DFT results

According to r²SCAN, FeNb$_3$S$_6$ (space group #182) has a magnetic moment of 0.00 μ_B/atom. According to r²SCAN, Mg$_2$Cu$_3$Zn (space group #194) has a magnetic moment of 0.00 μ_B/atom. According to r2SCANh, Mg$_2$Si$_2$Sb$_3$P (space group #5) has a magnetic moment of 0.00 μ_B/atom. At the r2SCAN+U level, Ag$_2$CuFeO$_4$ (space group #12) shows a magnetic moment of 0.07 μ_B/atom.